DFT results

1. hilgardite-type Pb2B5O9Br: r²SCAN Pb 6s orbital occupancy per atom 1.9, centre of gravity of the occupied Pb 6s states with respect to the top of the valence band -5.28 eV, Pb 6p orbital occupancy per atom 0.9, centre of gravity of the occupied Pb 6p states with respect to the top of the valence band -2.77 eV, B 2p orbital occupancy per atom 1.1, centre of gravity of the occupied B 2p states with respect to the top of the valence band -5.56 eV
2. monoclinic Fr2Tl3F5 (C2/m, monoclinic): r2SCAN + SOC spin-splitting energy ΔE (VB) 0.00 meV, valence-band spin-splitting constant 0.00 eV Å, conduction-band spin splitting Δc 0.00 meV, SOC-induced spin-splitting parameter α (conduction band) 0.00 eV Å
3. monoclinic TaMo3 (P21/m, monoclinic): r²SCAN reflectivity (450 nm) 59 %, reflectivity (550 nm) 58 %, reflectivity (633 nm) 60 %, reflectivity (650 nm) 60 %
4. tetragonal VCuZn (I4mm, tetragonal): r²SCAN average QTAIM atomic volume of V 11.8 Å3, average QTAIM atomic volume of Cu 13.7 Å3, average QTAIM atomic volume of Zn 13.8 Å3
5. orthorhombic CaLaPdZn (Amm2, orthorhombic): r²SCAN La 5d orbital occupancy per atom 2.4, La 5d-band center vs. EF (occupied states) -1.83 eV, La 4f orbital occupancy per atom 0.2, La 4f-band center vs. EF (occupied states) -1.81 eV, Pd 4d orbital occupancy per atom 9.4, Pd 4d-band center vs. EF (occupied states) -3.33 eV
6. orthorhombic RbCuPdF5 (Imma, orthorhombic): r2SCAN+U average QTAIM atomic volume of Rb 25.2 Å3, average QTAIM atomic volume of Cu 8.7 Å3, average QTAIM atomic volume of Pd 16.9 Å3, average QTAIM atomic volume of F 14.0 Å3
7. tetragonal PuFeC2 (P4/nmm, tetragonal): r²SCAN Pu 6d orbital occupancy per atom 2.3, Pu 6d-band center vs. EF (occupied states) -4.03 eV, Pu 5f orbital occupancy per atom 5.1, Pu 5f-band center vs. EF (occupied states) -1.31 eV, Fe 3d orbital occupancy per atom 6.6, Fe 3d-band center vs. EF (occupied states) -2.82 eV
8. tetragonal Hf4TiCu (P4/mmm, tetragonal): r²SCAN density of states at the Fermi level with spin-orbit coupling 0.82 per eV per atom, atomization energy per atom with SOC 5.46 eV/atom
9. monoclinic Cu2TiSe3 (P21/m, monoclinic): r2SCAN+rVV10 EFG Vzz (Ti) -1.79 ×10²¹ V/m², Ti quadrupolar asymmetry parameter ηQ 0.71, Ti quadrupolar coupling constant CQ (absolute value) 10.7 MHz, max. NQR freq. (Ti) 2.17 MHz
10. TiWCr4 (F-43m): r²SCAN bulk modulus K 256 GPa
11. orthorhombic YTi2O5 (Pmmn, orthorhombic): r2SCAN+U 4d-projected local density of states at the Fermi level per eV per yttrium atom 0.019, 3d-projected local density of states at the Fermi level per eV per titanium atom 0.91, 2p-projected local density of states at the Fermi level per eV per oxygen atom 0.046
12. rhombohedral Mg4Ni3Rh (R-3m, rhombohedral): r²SCAN 3d-projected local density of states at the Fermi level per eV per nickel atom 0.15, 4d-projected local density of states at the Fermi level per eV per rhodium atom 0.15
13. trigonal Ag3O (P-31m, trigonal): r²SCAN wavelength of the dip in R(λ) 580 nm, dip reflectivity R_dip 38 %
14. orthorhombic Cu6AuGa2 (Immm, orthorhombic): r²SCAN EFG Vzz (Ga) -9.23 ×10²¹ V/m², Ga quadrupolar asymmetry parameter ηQ 0.99, Ga quadrupolar coupling constant CQ (absolute value) 38.2 MHz, max. NQR freq. (Ga) 22.0 MHz
15. orthorhombic KPm2AgS4 (Cmcm, orthorhombic): r2SCAN+rVV10 shifted to the HSE06 gap RI at 589 nm (along a) 2.56, nb(589 nm) 2.49, refractive index nc at 589 nm 2.58
16. orthorhombic CsH2Te (Cmcm, orthorhombic): r2SCAN+rVV10 real dielectric function ε1(633 nm) 4.1, imaginary relative permittivity (2nk) at 633 nm 0.34